the reaction Rh(C2H4)2(Cp)* → Rh(C2H4)(Cp)* + C2H4* on Rh(111) precovered with 5.1 O per nm² (1.57 nm² of surface per periodic cell) was studied in harmonic transition-state theory on RPBE//rev-vdW-DF2 (remark: any barrier to entering the layer is left out; only an estimate, as no saddle converged; may be too fast, as any rise to the separated fragments isn't counted), where its log10 of the reactive sticking probability at 300 °C, assuming no blocking by the layer equals -18.5.
SiCH2CHCH2* dissociation to CH2CHCH2* and Si* on CoSi2(110) with mixed Co/Si termination was studied in r2SCAN+rVV10//rev-vdW-DF2 (remark: not checked against measurements), where its reaction energy with each species adsorbed separately equals 0.15 eV.
antipolar o-ZrO2 (Pbca) with 12.5% Ga cation substitution compensated by 3.12% vacancies on the O sublattice (polar-phase (111) in-plane lattice, ε_∥ = -2%, this phase in its lowest-energy epitaxial orientation, single quasirandom Zr28Ga4O62 supercell) was studied in r2SCAN+rVV10 (remark: not checked against measurements), where its shortest axis of the pseudocubic unit cell equals 4.994 Å, its intermediate pseudocubic lattice constant equals 5.040 Å and its longest pseudocubic lattice parameter equals 5.202 Å.
Within DFT (r2SCAN), an oxygen divacancy in quartz (silica) (P3221) (total magnetic moment 1 μB for q = +1 and 0 μB for q = 0, metastable configuration at q = 0) (remark: one charge is never the lowest (negative U)) is found to have an offset ΔQ of the potential energy curve minima for charge states +1 and 0 of 2.33 amu^½ Å and a max. atomic displacement, +1/0 of 0.36 Å.
Within ωB97M-V//ωB97X-D3(BJ), gaseous Pt(CO)2(NCMe) (name: (acetonitrile)dicarbonylplatinum) is found to have an E(cation, rearranged minimum) − E(cation, neutral geometry) of -1.73 eV and an E⁻(R_anion) − E⁻(R_neutral) for an anion made of weakly interacting fragments of -0.75 eV.
Within HSE06 on r2SCAN+rVV10 geometries, wurtzite AlN:O with 6.25% anion-site substitution and 2.08% of cation sites vacant for charge compensation ((0001) film at -3% biaxial strain, Al47N45O3 cell, lowest unconstrained path found for polarization reversal in 48 formula units) is found to have a calculated band-gap energy (at the transition state) of 4.8 eV.
the decomposition of chemisorbed or physisorbed COH to surface-bound CO and H on Hf/N-terminated HfN(100) was studied in harmonic transition-state theory on RPBE//rev-vdW-DF2, where its log10 k_fwd (s⁻¹) at 200 °C equals 4.8, its log10 k_fwd (s⁻¹) at 300 °C equals 6.2, its log10 k_fwd (s⁻¹) at 400 °C equals 7.1 and its log10 of the reverse rate constant in s⁻¹ at 300 °C, per site at unit coverages equals -12.6.
An F atom (in F5W; bonded to W, and to Si of the surface) of reacted WF6 (split into F5W (on Ge and Si) and F (on Si)) on pristine Si0.5Ge0.5(100) with buckled dimers in a p(2×2) arrangement (adsorption density 0.82 nm⁻²) was studied in r2SCAN on r2SCAN+rVV10 geometries (remark: one random arrangement of the alloy; other products may be lower; less sure, as electrons probably drifted into a level that the hole pulls down), where its final-state Bader charge of F, including the core-hole charge equals -0.09 e and its gain in QTAIM electron population of the adsorbate due to the core hole (exaggerates the charge transfer) equals 0.32.
Within r2SCAN+rVV10, a free-standing (001) film of 10 cation layers cut from rutile (P42/mnm) GeO2 (2×2 cell, with 4 H2O taken up on each face per 78 Å² cell) (remark: not checked against measurements; sensitive to the arrangement of H; the k-mesh can miss a band edge) is found to have an E_ea relative to the bulk conduction-band edge (mean of both sides) of 3.91 eV.
Within r2SCAN+rVV10, wurtzite-structure BeO with 33.3% of its cation sites occupied by Zn (stress-free, one Be32Zn16O48 SQS, homogeneous ferroelectric reversal along the path through the layered-hexagonal nonpolar reference) is found to have a P_s = ΔP/2 along the c axis of 108.9 μC cm⁻², a mean anion–cation relative displacement of 1.136 Å and an anion effective charge Z_eff averaged over its displacement of -1.98 e.
A P atom (bonded to 3 O and C) of intact adsorbed BuPO3H2 on Ru(0001), with a quarter layer of O in hcp hollows (2×2) (coverage 0.57 per nm²) was studied in r2SCAN+rVV10, where its distance from P to its nearest bonded O neighbour equals 1.51 Å, its longest P–O bond length equals 1.57 Å, its P-C bond distance equals 1.79 Å and its vertical distance above the highest heavy atom of the adsorbate-free surface equals 2.2 Å.
Within HSE06 + one-dimensional multiphonon theory, Cl on O's site in Cu2O (Pn-3m) (net spin 1 μB at charge 0 and 0 μB at charge -1, in a metastable form at charge -1) (remark: it has rearranged away from the named sites; one charge is never the lowest (negative U); such values missed their lab check badly, and real capture can be far faster) is found to have a σ_n(T = 300 K) for direct multiphonon capture of an electron at a defect of charge 0 of 4.4e-16 cm², a σ_n(T = 150 K) for direct multiphonon capture of an electron at a defect of charge 0 of 1.8e-16 cm², a σ_n(T = 450 K) for direct multiphonon capture of an electron at a defect of charge 0 of 9e-16 cm², a direct multiphonon rate coefficient for electron capture at T = 300 K into the defect with initial charge q = 0 of 5.6e-09 cm³/s and an E_σ for electron capture near 300 K, initial charge state q = 0 of 0.04 eV.
a 6-atom palladium cluster adsorbed on θ-TaN(0001) whose next N sites are all filled by NH (minimum-energy configuration found, non-reacted with the surface) was studied in r2SCAN+rVV10 (remark: this method missed its lab check; a larger cell may hold a lower, longer shape; rests on an intact structure that is metastable against reacting with the surface; the program warned about an electronic state; the slab's magnetism may be an artefact; an idealized termination), where its energy cost of dividing into two surface-bound clusters with 4 and 2 atoms equals 2.56 eV.
Within DFT (r2SCAN), Sb_As at the As core of the perfect 60° dislocation in gallium arsenide (F-43m) (Burgers vector 1/2⟨110⟩, line along ⟨110⟩, glide plane (111), core structure: glide set, with a 5/7 ring and a single period, one defect per 16.0 Å of line) is found to have a shortest bond length of Sb at the dislocation core in the 0 charge state of 2.62 Å, a q_Löwdin(Sb) at the dislocation core, defect charge q = 0 of 0.21 e, a separation between the most favourable binding site and the centre of the dislocation core in charge state 0 of 3.5 Å and an excess Voronoi volume, in the undecorated dislocation core, of the lowest-energy site for defect charge 0 of 9.4 %.
Within optB88-vdW//rev-vdW-DF2, CH3NCH* → CH3N* + CH* on D0₂₃ ZrAl3(110) (Al-terminated) (remark: the same calculation in rev-vdW-DF2 missed its lab check) is found to have a barrier height from the adsorbed reactant to the transition state of 0.87 eV.
A surface N atom (bonded to 2 Si, and to Sn of the adsorbate; 0.1 Å below the adsorbate-free surface's top heavy atom) beside intact adsorbed Sn(NMe2)4 on bare β-Si3N4(0001) (coverage 0.67 per nm²) was studied in HSE06 ΔSCF on r2SCAN+rVV10 geometries (remark: its lab check passed, but had no case like this; the surface is metastable, as it has a lower form), where its N 1s BE (vs. E_vac of the adsorbate-free surface, one-point calibration to experiment) equals 402.94 eV and its XPS chemical shift of N 1s from the substrate component equals 0.28 eV.